Relaxed structures from a DFT study of interstitial H in BN (F-43m)

They can include metastable forms and reference structures, such as a clean host or a free molecule. Learned potentials proposed many of the starting structures, and made any amorphous part.

A periodic cell (B108HN108, charge -1), relaxed in HSE06:
217
Lattice="0 10.8294 0 -10.8294 0 0 0 0 10.8294" pbc="T T T"
B -7.218 0.002 0.001
B -3.61 0.002 -0.001
B -0.002 0.002 -0.001
B -9.026 1.803 0.002
B -1.807 1.805 -0.001
B -0.003 3.608 0.003
B -9.027 5.409 0.002
B -1.807 5.414 0.001
B -7.214 7.222 0.002
B -3.608 7.222 0.002
B -5.413 9.028 0.003
B -1.806 9.027 -0.001
N -9.93 0.901 0.905
N -6.316 0.903 0.904
N -2.707 0.903 0.903
N -8.124 2.697 0.912
N -4.512 2.707 0.901
N -0.906 2.704 0.904
N -9.943 4.507 0.918
N -6.317 4.512 0.901
N -2.708 4.511 0.904
N -4.502 6.319 0.912
N -0.91 6.317 0.909
N -9.928 8.123 0.903
N -6.312 8.138 0.918
N -2.706 8.125 0.905
N -8.122 9.934 0.909
N -4.509 9.931 0.904
N -0.904 9.928 0.903
N -8.122 6.318 0.953
B -9.024 0.002 1.807
B -5.414 0.002 1.805
B -1.805 0 1.804
B -7.221 1.803 1.807
B -3.611 1.806 1.803
B -0.001 1.805 1.806
B -9.027 3.608 1.808
B -5.417 3.612 1.801
B -1.806 3.609 1.805
B -7.22 5.415 1.815
B -3.608 5.416 1.807
B -0.005 5.412 1.81
B -9.023 7.219 1.817
B -5.413 7.223 1.808
B -1.806 7.219 1.807
B -10.828 9.023 1.803
B -7.217 9.03 1.81
B -3.609 9.026 1.806
N -8.122 0.902 2.711
N -4.511 0.902 2.707
N -0.903 0.902 2.708
N -9.929 2.704 2.711
N -6.316 2.706 2.708
N -2.707 2.706 2.707
N -8.123 4.507 2.714
N -4.511 4.511 2.708
N -0.907 4.511 2.711
N -9.933 6.317 2.715
N -6.312 6.318 2.714
N -2.707 6.317 2.711
N -8.122 8.128 2.715
N -4.509 8.124 2.711
N -0.904 8.123 2.708
N -9.928 9.928 2.708
N -6.316 9.931 2.711
N -2.707 9.928 2.708
B -7.218 0.001 3.611
B -3.609 0 3.609
B 0 0 3.61
B -9.024 1.805 3.612
B -5.413 1.804 3.608
B -1.804 1.805 3.609
B -7.219 3.608 3.612
B -3.609 3.609 3.608
B 0 3.609 3.611
B -9.025 5.414 3.612
B -5.413 5.414 3.612
B -1.806 5.414 3.611
B -7.219 7.221 3.612
B -3.61 7.219 3.612
B -0.002 7.219 3.611
B -9.024 9.027 3.611
B -5.414 9.025 3.611
B -1.805 9.024 3.61
N -9.927 0.903 4.512
N -6.315 0.899 4.509
N -2.706 0.901 4.511
N -8.121 2.704 4.512
N -4.509 2.704 4.508
N -0.902 2.706 4.512
N -9.928 4.511 4.513
N -6.315 4.51 4.511
N -2.704 4.51 4.509
N -8.123 6.318 4.511
N -4.509 6.316 4.512
N -0.906 6.317 4.511
N -9.93 8.125 4.511
N -6.316 8.123 4.513
N -2.708 8.122 4.512
N -8.122 9.931 4.511
N -4.511 9.926 4.512
N -0.903 9.928 4.511
B -9.024 0.002 5.414
B -1.804 0 5.414
B -10.827 1.806 5.415
B -7.214 1.804 5.413
B -3.608 1.803 5.413
B -9.018 3.61 5.417
B -5.411 3.606 5.415
B -1.804 3.609 5.414
B -7.217 5.413 5.418
B -3.609 5.41 5.413
B -0.003 5.416 5.413
B -9.026 7.222 5.412
B -5.415 7.214 5.417
B -1.807 7.219 5.414
B -7.221 9.027 5.413
B -3.611 9.023 5.415
B -0.001 9.026 5.414
B -5.413 10.828 5.414
N -8.121 0.902 6.314
N -4.509 0.898 6.313
N -0.902 0.902 6.315
N -9.926 2.707 6.317
N -6.313 2.694 6.303
N -2.703 2.704 6.313
N -8.119 4.509 6.311
N -4.499 4.508 6.303
N -0.903 4.511 6.316
N -9.937 6.319 6.307
N -6.314 6.314 6.311
N -2.707 6.316 6.314
N -8.124 8.132 6.307
N -4.512 8.121 6.317
N -0.906 8.124 6.314
N -9.929 9.931 6.314
N -6.316 9.927 6.316
N -2.707 9.926 6.315
B -7.219 0.002 7.217
B 0 0.002 7.219
B -9.018 1.808 7.219
B -5.411 1.805 7.215
B -1.804 1.804 7.218
B -10.825 3.612 7.221
B -7.193 3.622 7.232
B -3.61 3.606 7.215
B -9.02 5.417 7.204
B -5.427 5.388 7.232
B -1.807 5.414 7.217
B -7.222 7.216 7.204
B -3.613 7.214 7.22
B -0.003 7.223 7.217
B -9.028 9.028 7.217
B -5.417 9.021 7.222
B -1.807 9.025 7.219
B -3.609 10.828 7.218
N -8.153 6.348 8.047
N -9.928 0.903 8.12
N -6.315 0.901 8.119
N -2.704 0.899 8.12
N -8.119 2.701 8.118
N -4.499 2.694 8.117
N -0.903 2.706 8.121
N -9.926 4.512 8.122
N -6.274 4.469 8.079
N -2.706 4.51 8.119
N -4.506 6.314 8.118
N -0.909 6.318 8.117
N -9.943 8.138 8.117
N -6.317 8.121 8.122
N -2.708 8.123 8.121
N -8.123 9.933 8.117
N -4.511 9.927 8.121
N -0.907 9.931 8.12
B -9.025 0.002 9.023
B -5.413 0.002 9.024
B -1.806 0.001 9.023
B -7.217 1.808 9.022
B -3.608 1.804 9.019
B -0.002 1.803 9.026
B -9.02 3.594 9.026
B -5.427 3.622 8.997
B -1.807 3.608 9.024
B -3.613 5.413 9.022
B -0.011 5.415 9.024
B -9.027 7.222 9.019
B -5.399 7.216 9.027
B -1.807 7.221 9.023
B -7.22 9.035 9.024
B -3.608 9.027 9.026
B -0.005 9.03 9.022
B -7.436 5.631 9.241
N -8.123 0.902 9.928
N -4.509 0.902 9.926
N -0.906 0.902 9.927
N -9.937 2.697 9.928
N -6.314 2.701 9.924
N -2.707 2.704 9.926
N -4.506 4.509 9.924
N -0.909 4.507 9.927
N -9.977 6.318 9.927
H -8.112 6.307 9.916
N -2.707 6.318 9.928
N -4.502 8.132 9.928
N -0.91 8.128 9.927
N -8.123 8.172 9.927
N -9.933 9.934 9.927
N -6.312 9.933 9.927
N -2.707 9.931 9.927
N -8.153 4.438 9.957
N -6.242 6.348 9.958
B -5.415 1.808 10.823
B -7.222 3.594 10.825
B -3.612 3.61 10.823
B -5.399 5.417 10.825
B -0.012 7.219 10.828
B -9.023 9.037 10.828

A periodic cell (B108HN108, charge +1), relaxed in HSE06:
217
Lattice="0 10.8294 0 -10.8294 0 0 0 0 10.8294" pbc="T T T"
B -7.221 0 0
B -3.61 -0.001 0.001
B -0.002 0.003 -0.001
B -9.024 1.805 0
B -5.412 1.799 0.004
B -1.803 1.805 0
B -10.827 3.61 -0.001
B -7.213 3.599 0.01
B -3.603 3.604 0.006
B -9.021 5.414 0.004
B -5.401 5.402 0.017
B -1.798 5.412 0.002
B -7.215 7.217 0.011
B -3.598 7.215 0.01
B 0.001 7.222 0
B -9.027 9.029 0.004
B -5.414 9.024 0.005
B -1.805 9.026 0
N -9.927 0.905 0.9
N -6.317 0.899 0.903
N -2.708 0.902 0.902
N -8.12 2.705 0.904
N -4.511 2.704 0.906
N -0.901 2.708 0.901
N -9.924 4.514 0.9
N -6.313 4.507 0.909
N -2.704 4.511 0.905
N -8.119 6.317 0.903
N -4.507 6.314 0.909
N -0.899 6.317 0.9
N -9.927 8.123 0.9
N -6.316 8.12 0.904
N -2.707 8.121 0.903
N -8.122 9.927 0.901
N -4.514 9.925 0.902
N -0.904 9.929 0.899
B -9.027 0.005 1.801
B -5.415 -0.001 1.805
B -1.807 0.002 1.802
B -7.219 1.804 1.806
B -3.609 1.804 1.806
B -0.001 1.807 1.802
B -9.024 3.61 1.804
B -5.412 3.606 1.81
B -1.803 3.609 1.805
B -7.218 5.413 1.808
B -3.606 5.412 1.809
B 0 5.414 1.802
B -9.026 7.22 1.803
B -5.412 7.218 1.809
B -1.807 7.22 1.801
B -7.22 9.026 1.805
B -3.611 9.025 1.804
B -0.005 9.028 1.799
N -8.123 0.905 2.705
N -4.514 0.902 2.708
N -0.905 0.905 2.704
N -9.927 2.71 2.705
N -6.317 2.707 2.711
N -2.708 2.708 2.708
N -8.122 4.513 2.708
N -4.512 4.512 2.712
N -0.902 4.513 2.706
N -9.93 6.318 2.703
N -6.318 6.318 2.711
N -2.707 6.316 2.708
N -8.124 8.124 2.706
N -4.514 8.121 2.71
N -0.913 8.124 2.696
N -9.931 9.933 2.7
N -6.319 9.926 2.709
N -2.712 9.928 2.704
B -7.222 0.006 3.603
B -3.611 0.002 3.607
B -0.006 0.006 3.603
B -9.027 1.809 3.605
B -5.415 1.804 3.61
B -1.807 1.807 3.607
B -7.221 3.609 3.61
B -3.61 3.609 3.61
B -0.002 3.61 3.606
B -9.029 5.412 3.604
B -5.414 5.415 3.611
B -1.806 5.413 3.607
B -7.222 7.221 3.607
B -3.608 7.22 3.608
B -0.021 7.222 3.588
B -9.035 9.033 3.592
B -5.413 9.027 3.609
B -1.812 9.028 3.602
N -9.931 0.91 4.506
N -6.319 0.901 4.513
N -2.712 0.905 4.51
N -8.122 2.708 4.512
N -4.514 2.707 4.514
N -0.904 2.71 4.51
N -9.927 4.513 4.511
N -6.32 4.517 4.519
N -2.707 4.512 4.513
N -8.129 6.327 4.514
N -4.512 6.317 4.517
N -0.906 6.317 4.508
N -9.966 8.131 4.475
N -6.321 8.118 4.522
N -2.708 8.123 4.51
N -8.129 9.936 4.503
N -4.513 9.926 4.513
N -0.914 9.935 4.504
B -9.096 7.232 5.341
B -9.035 0.017 5.406
B -5.413 0.001 5.412
B -1.812 0.007 5.411
B -7.22 1.804 5.413
B -3.611 1.805 5.414
B -0.005 1.811 5.411
B -9.027 3.605 5.409
B -5.414 3.605 5.415
B -1.805 3.609 5.413
B -7.23 5.407 5.415
B -3.602 5.413 5.414
B -0.006 5.411 5.408
B -5.396 7.227 5.414
B -1.806 7.22 5.41
B -7.213 9.047 5.392
B -3.604 9.028 5.411
B -0.025 9.038 5.401
N -8.274 8.234 6.205
N -8.124 0.903 6.315
N -4.514 0.9 6.318
N -0.913 0.914 6.315
N -9.927 2.709 6.316
N -6.316 2.705 6.319
N -2.707 2.707 6.317
N -8.119 4.511 6.318
N -4.5 4.501 6.32
N -0.901 4.513 6.316
N -9.926 6.326 6.309
N -6.288 6.299 6.335
N -2.704 6.316 6.318
N -4.505 8.12 6.319
N -0.906 8.126 6.313
N -6.321 9.917 6.32
N -2.708 9.929 6.316
N -9.966 9.964 6.307
H -8.129 7.534 6.906
B -7.222 0.003 7.218
B -3.608 0.001 7.219
B -0.021 0.022 7.217
B -9.026 1.806 7.219
B -5.412 1.801 7.221
B -1.807 1.809 7.219
B -7.215 3.598 7.222
B -3.598 3.599 7.224
B 0.001 3.61 7.217
B -9.021 5.401 7.205
B -5.365 5.368 7.24
B -1.8 5.413 7.22
B -3.595 7.217 7.222
B -0.007 7.224 7.215
B -5.396 9.024 7.212
B -1.806 9.028 7.219
B -9.096 9.098 7.207
B -6.939 6.994 7.445
N -9.93 0.907 8.121
N -6.318 0.898 8.121
N -2.707 0.902 8.122
N -8.119 2.706 8.122
N -4.507 2.7 8.125
N -0.899 2.709 8.122
N -9.918 4.518 8.118
N -6.302 4.496 8.133
N -2.7 4.508 8.125
N -8.086 6.302 8.137
N -4.493 6.304 8.135
N -0.899 6.319 8.12
N -9.926 8.129 8.113
N -6.288 8.104 8.14
N -2.704 8.121 8.123
N -8.129 9.925 8.112
N -4.512 9.922 8.121
N -0.906 9.931 8.122
B -9.029 0.006 9.026
B -1.806 0.002 9.026
B -7.218 1.801 9.026
B -3.606 1.8 9.027
B 0 1.808 9.025
B -9.021 3.606 9.024
B -5.401 3.592 9.036
B -1.799 3.607 9.026
B -10.826 5.417 9.022
B -3.591 5.402 9.037
B -9.021 7.234 9.038
B -1.8 7.219 9.026
B -7.23 9.024 9.032
B -3.602 9.025 9.026
B -0.006 9.031 9.028
B -5.414 10.828 9.024
B -7.19 5.37 9.069
B -5.365 7.199 9.071
N -8.122 0.901 9.926
N -4.512 0.898 9.927
N -0.902 0.904 9.926
N -9.924 2.709 9.925
N -6.313 2.7 9.932
N -2.704 2.705 9.928
N -8.115 4.504 9.935
N -4.504 4.505 9.934
N -0.896 4.513 9.925
N -9.918 6.321 9.921
N -6.302 6.306 9.943
N -2.7 6.314 9.931
N -8.119 8.121 9.928
N -4.5 8.118 9.938
N -0.901 8.123 9.926
N -9.927 9.928 9.926
N -6.32 9.92 9.921
N -2.707 9.926 9.927

A periodic cell (B108HN108, charge +1), relaxed in HSE06:
217
Lattice="0 10.8294 0 -10.8294 0 0 0 0 10.8294" pbc="T T T"
B -7.214 0.006 0.004
B -3.587 0.02 0.002
B -9.026 1.8 0
B -5.41 1.805 0.001
B -1.8 1.806 0
B -3.608 3.607 0.001
B -5.414 5.395 0.008
B -3.606 7.221 0.002
B -9.037 9.02 0.014
B -1.803 9.025 0.001
B -5.34 9.095 0.012
B -10.828 10.827 0.003
H -6.904 8.128 0.314
N -9.925 0.899 0.904
N -6.312 0.904 0.907
N -2.695 0.912 0.905
N -8.122 2.703 0.902
N -4.51 2.707 0.904
N -0.902 2.706 0.902
N -9.937 4.499 0.899
N -6.318 4.504 0.9
N -2.709 4.512 0.902
N -8.139 6.287 0.885
N -4.521 6.32 0.899
N -0.903 6.315 0.901
N -9.927 8.117 0.902
N -2.705 8.123 0.905
N -8.113 9.925 0.91
N -0.9 9.925 0.904
N -4.474 9.964 0.912
N -6.204 8.274 1.014
B -9.027 0.005 1.811
B -5.4 0.024 1.818
B -1.798 0.004 1.808
B -7.218 1.805 1.809
B -3.601 1.811 1.809
B 0.001 1.804 1.806
B -9.025 3.601 1.805
B -5.41 3.603 1.808
B -1.804 3.61 1.806
B -7.211 5.395 1.805
B -3.608 5.412 1.807
B -0.004 5.413 1.804
B -9.032 7.229 1.804
B -5.391 7.212 1.828
B -1.804 7.219 1.806
B -3.591 9.034 1.813
B -0.003 9.026 1.81
B -7.206 9.095 1.878
N -8.121 0.905 2.712
N -4.504 0.913 2.715
N -0.899 0.903 2.71
N -9.926 2.706 2.707
N -6.315 2.707 2.709
N -2.704 2.71 2.709
N -8.121 4.511 2.703
N -4.512 4.512 2.707
N -0.901 4.513 2.706
N -9.921 6.318 2.701
N -6.32 6.32 2.698
N -2.708 6.317 2.706
N -8.111 8.128 2.705
N -4.503 8.127 2.716
N -0.901 8.121 2.708
N -9.925 9.926 2.709
N -2.699 9.93 2.714
N -6.307 9.964 2.745
B -10.828 0.001 3.613
B -7.216 0.02 3.632
B -3.602 0.005 3.616
B -9.025 1.805 3.612
B -5.41 1.811 3.617
B -1.802 1.806 3.612
B -7.218 3.607 3.611
B -3.607 3.611 3.612
B 0 3.609 3.609
B -9.023 5.413 3.608
B -5.412 5.412 3.611
B -1.805 5.414 3.609
B -7.217 7.221 3.612
B -3.603 7.221 3.616
B 0 7.22 3.61
B -9.026 9.028 3.616
B -5.405 9.034 3.627
B -1.8 9.026 3.615
N -9.925 0.901 4.514
N -6.314 0.912 4.524
N -2.703 0.904 4.516
N -8.122 2.706 4.512
N -4.51 2.71 4.515
N -0.901 2.707 4.512
N -9.926 4.511 4.508
N -6.317 4.512 4.51
N -2.707 4.513 4.512
N -8.12 6.317 4.509
N -4.513 6.317 4.511
N -0.902 6.316 4.509
N -9.925 8.121 4.511
N -6.314 8.123 4.513
N -2.704 8.122 4.515
N -8.12 9.929 4.517
N -4.505 9.93 4.52
N -0.899 9.926 4.515
B -9.024 -0.001 5.418
B -5.41 0.004 5.42
B -1.801 0 5.417
B -7.218 1.806 5.419
B -3.606 1.806 5.417
B 0 1.802 5.415
B -9.026 3.605 5.41
B -5.413 3.61 5.415
B -1.805 3.608 5.414
B -7.22 5.411 5.411
B -3.609 5.414 5.414
B -0.003 5.411 5.409
B -9.025 7.217 5.411
B -5.412 7.219 5.414
B -1.805 7.218 5.414
B -10.828 9.023 5.415
B -7.218 9.025 5.416
B -3.604 9.026 5.419
N -8.121 0.898 6.32
N -4.509 0.903 6.32
N -0.9 0.9 6.319
N -9.928 2.702 6.315
N -6.317 2.706 6.317
N -2.707 2.707 6.318
N -8.124 4.506 6.31
N -4.513 4.513 6.318
N -0.905 4.509 6.314
N -9.931 6.312 6.31
N -6.318 6.315 6.315
N -2.71 6.316 6.317
N -8.122 8.118 6.316
N -4.511 8.121 6.318
N -0.903 8.119 6.316
N -9.925 9.923 6.32
N -6.315 9.925 6.319
N -2.704 9.926 6.32
B -3.605 0.001 7.22
B -9.026 1.798 7.217
B -5.412 1.804 7.219
B -1.804 1.802 7.219
B -7.223 3.598 7.209
B -3.61 3.609 7.219
B -0.005 3.602 7.214
B -9.036 5.4 7.202
B -5.414 5.413 7.215
B -1.81 5.411 7.215
B -7.221 7.214 7.208
B -3.609 7.22 7.219
B -0.01 7.212 7.209
B -9.024 9.02 7.216
B -5.409 9.026 7.215
B -1.803 9.023 7.22
B -10.828 10.826 7.22
B -7.216 10.827 7.22
N -9.925 0.895 8.124
N -6.315 0.899 8.123
N -2.705 0.901 8.123
N -8.124 2.698 8.118
N -4.512 2.706 8.122
N -0.904 2.702 8.121
N -9.934 4.503 8.115
N -6.32 4.499 8.111
N -2.711 4.511 8.122
N -8.133 6.301 8.106
N -4.518 6.318 8.128
N -0.908 6.312 8.117
N -9.934 8.114 8.114
N -6.317 8.117 8.121
N -2.708 8.121 8.123
N -8.118 9.916 8.129
N -4.51 9.926 8.123
N -0.899 9.923 8.124
B -5.407 0.005 9.021
B -1.801 -0.001 9.024
B -7.219 1.8 9.022
B -3.606 1.805 9.023
B -0.001 1.798 9.022
B -9.036 3.59 9.012
B -5.413 3.602 9.023
B -1.809 3.605 9.022
B -7.239 5.364 8.978
B -3.611 5.413 9.025
B -0.017 5.4 9.012
B -9.068 7.189 8.98
B -5.414 7.229 9.016
B -1.808 7.217 9.023
B -7.204 9.02 9.011
B -3.603 9.028 9.022
B -0.003 9.02 9.024
B -9.021 10.825 9.027
N -8.119 0.897 9.929
N -4.507 0.905 9.927
N -0.899 0.898 9.927
N -9.931 2.698 9.924
N -6.317 2.703 9.926
N -2.707 2.706 9.927
N -8.134 4.491 9.914
N -4.516 4.511 9.928
N -0.908 4.506 9.924
N -9.943 6.301 9.916
N -6.334 6.287 9.909
N -2.71 6.317 9.928
N -8.136 8.085 9.912
N -4.513 8.128 9.937
N -0.903 8.118 9.927
N -9.92 9.916 9.931
N -6.309 9.925 9.936
N -2.702 9.929 9.928
B -7.444 6.938 10.604
B -7.221 3.594 10.827
B -0.01 3.597 10.825
B -9.07 5.364 10.809
B -1.808 5.411 10.828
B -0.01 7.214 10.827

A periodic cell (B108HN108, net moment 1 μB), relaxed in HSE06:
217
Lattice="0 10.8294 0 -10.8294 0 0 0 0 10.8294" pbc="T T T"
B -7.219 0.002 0.001
B -3.61 0.002 0
B -0.003 0.002 0
B -9.026 1.804 0.001
B -5.413 1.804 0
B -1.806 1.805 0
B -7.217 3.599 0.003
B -3.609 3.608 0
B -0.004 3.607 0
B -9.032 5.408 0.007
B -5.404 5.413 0.003
B -1.807 5.415 0.001
B -7.213 7.227 0.007
B -3.609 7.221 0.001
B -0.012 7.223 0.003
B -9.028 9.037 0.003
B -5.412 9.029 0
B -1.807 9.028 0
N -9.929 0.903 0.903
N -6.317 0.903 0.903
N -2.708 0.903 0.903
N -8.123 2.704 0.906
N -4.512 2.707 0.903
N -0.905 2.706 0.903
N -9.933 4.508 0.908
N -6.317 4.512 0.903
N -2.708 4.512 0.903
N -8.123 6.318 0.938
N -4.509 6.318 0.906
N -0.907 6.318 0.906
N -9.928 8.124 0.903
N -6.313 8.128 0.908
N -2.708 8.124 0.903
N -8.123 9.932 0.906
N -4.511 9.929 0.903
N -0.904 9.929 0.903
B -9.025 0.002 1.807
B -5.414 0.001 1.806
B -1.806 0.001 1.805
B -7.22 1.804 1.807
B -3.61 1.805 1.805
B -0.001 1.805 1.806
B -9.025 3.607 1.808
B -5.414 3.61 1.806
B -1.806 3.61 1.806
B -7.217 5.413 1.816
B -3.609 5.415 1.807
B -0.004 5.415 1.808
B -9.028 7.223 1.816
B -5.412 7.221 1.808
B -1.807 7.221 1.807
B -7.22 9.029 1.808
B -3.61 9.026 1.806
B -0.001 9.026 1.806
N -8.123 0.903 2.709
N -4.512 0.903 2.708
N -0.904 0.903 2.708
N -9.928 2.706 2.709
N -6.317 2.707 2.708
N -2.708 2.707 2.708
N -8.123 4.509 2.712
N -4.512 4.512 2.708
N -0.905 4.512 2.709
N -9.931 6.318 2.712
N -6.314 6.318 2.712
N -2.708 6.318 2.709
N -8.123 8.126 2.712
N -4.511 8.123 2.709
N -0.904 8.123 2.708
N -9.928 9.929 2.708
N -6.317 9.929 2.709
N -2.708 9.928 2.708
B -7.22 0.002 3.61
B -3.61 0.001 3.61
B -0.001 0.001 3.61
B -9.025 1.805 3.61
B -5.415 1.805 3.61
B -1.806 1.805 3.61
B -7.22 3.608 3.611
B -3.61 3.61 3.61
B -0.001 3.61 3.61
B -9.026 5.415 3.611
B -5.413 5.415 3.611
B -1.806 5.415 3.61
B -7.219 7.221 3.611
B -3.61 7.221 3.61
B -0.003 7.221 3.611
B -9.025 9.028 3.611
B -5.414 9.026 3.61
B -1.806 9.026 3.61
N -9.928 0.903 4.512
N -6.317 0.903 4.512
N -2.708 0.903 4.512
N -8.123 2.706 4.512
N -4.512 2.707 4.512
N -0.904 2.707 4.512
N -9.929 4.512 4.512
N -6.317 4.512 4.512
N -2.708 4.512 4.512
N -8.123 6.318 4.512
N -4.511 6.318 4.512
N -0.905 6.318 4.512
N -9.929 8.124 4.512
N -6.317 8.124 4.512
N -2.708 8.123 4.512
N -8.123 9.929 4.512
N -4.512 9.928 4.512
N -0.904 9.928 4.512
B -9.025 0.002 5.414
B -5.415 0.001 5.414
B -1.806 0.001 5.414
B -7.22 1.805 5.414
B -3.61 1.805 5.414
B -0.001 1.805 5.414
B -9.025 3.608 5.413
B -5.414 3.61 5.414
B -1.806 3.61 5.414
B -7.219 5.414 5.413
B -3.61 5.415 5.414
B -0.003 5.415 5.413
B -9.026 7.221 5.413
B -5.413 7.221 5.413
B -1.806 7.221 5.414
B -7.22 9.028 5.413
B -3.61 9.026 5.414
B -0.001 9.026 5.414
N -8.123 0.903 6.315
N -4.512 0.903 6.317
N -0.904 0.903 6.317
N -9.928 2.707 6.316
N -6.317 2.706 6.316
N -2.708 2.707 6.317
N -8.123 4.509 6.313
N -4.511 4.512 6.316
N -0.904 4.512 6.316
N -9.931 6.318 6.313
N -6.314 6.318 6.313
N -2.708 6.318 6.315
N -8.123 8.126 6.313
N -4.512 8.123 6.316
N -0.905 8.123 6.316
N -9.928 9.929 6.316
N -6.317 9.928 6.316
N -2.708 9.928 6.317
B -7.22 0.002 7.217
B -3.61 0.001 7.219
B -0.001 0.001 7.219
B -9.025 1.804 7.217
B -5.414 1.805 7.219
B -1.806 1.805 7.219
B -7.22 3.607 7.216
B -3.61 3.61 7.219
B -0.001 3.61 7.219
B -9.028 5.413 7.208
B -5.412 5.415 7.216
B -1.807 5.415 7.217
B -7.217 7.223 7.208
B -3.609 7.221 7.217
B -0.004 7.221 7.216
B -9.026 9.029 7.216
B -5.415 9.026 7.219
B -1.806 9.026 7.219
N -9.929 0.903 8.121
N -6.317 0.903 8.121
N -2.708 0.903 8.121
N -8.123 2.704 8.118
N -4.511 2.706 8.121
N -0.904 2.707 8.121
N -9.928 4.512 8.121
N -6.313 4.508 8.117
N -2.708 4.512 8.121
N -8.123 6.318 8.086
N -4.509 6.318 8.118
N -0.907 6.318 8.118
N -9.933 8.128 8.117
N -6.317 8.123 8.121
N -2.708 8.124 8.121
N -8.123 9.932 8.118
N -4.512 9.928 8.121
N -0.905 9.929 8.121
B -9.026 0.002 9.023
B -5.413 0.002 9.024
B -1.806 0.002 9.024
B -7.219 1.804 9.023
B -3.61 1.805 9.024
B -0.003 1.804 9.024
B -9.028 3.599 9.021
B -5.412 3.607 9.024
B -1.807 3.608 9.024
B -7.213 5.408 9.017
B -3.609 5.414 9.023
B -0.012 5.413 9.021
B -9.032 7.227 9.017
B -5.404 7.223 9.022
B -1.807 7.221 9.023
B -7.217 9.037 9.022
B -3.609 9.028 9.024
B -0.004 9.029 9.024
N -8.123 0.903 9.927
N -4.511 0.903 9.927
N -0.905 0.903 9.927
N -9.931 2.704 9.927
N -6.314 2.704 9.927
N -2.708 2.706 9.927
N -8.123 4.477 9.927
N -4.509 4.509 9.927
N -0.907 4.509 9.927
N -9.963 6.318 9.927
H -8.123 6.318 9.927
N -6.282 6.318 9.927
N -2.708 6.318 9.927
N -4.509 8.126 9.927
N -0.907 8.126 9.927
N -8.123 8.158 9.927
N -9.931 9.932 9.927
N -6.314 9.932 9.927
N -2.708 9.929 9.927
